Computed values

| compound | system | theory | remark | ⁷¹Ga QCC (C_Q) [MHz] | asymmetry parameter of the nuclear quadrupole interaction |
|---|---|---|---|---|---|
| amorphous InGaZnO4 | Ga atom (bonded to 4 O; 3.75 Å from the defect) at interstitial H (charge +1; as a hydroxyl; nearest metals Zn at 2.4 Å, In at 2.7 Å, In at 2.9 Å, Zn at 2.9 Å and In at 2.9 Å) | DFT (r2SCAN) | such values missed their lab check; a learned potential made the glass; includes a lasting rearrangement of the glass; the sign means little, as η is near 1 | 11.5 | 0.91 |